Q: What does PET-OMat-S (machine-learned potential) give for TaNiCo2 [P4/mmm]?
A: The energy of formation is -0.29 eV/atom.

Q: What does GGA-PBEsol give for intermetallic VNi8 [#139]?
A: The energy of formation is -0.14 eV/atom.

Q: What does r2SCAN+rVV10 give for S1 Te3 Ti2 [#6]?
A: The energy of formation is -1.02 eV/atom.

Task: estimate the r²SCAN result for MoCo3Si2 [P4/mmm].
Answer: energy of formation -0.30 eV/atom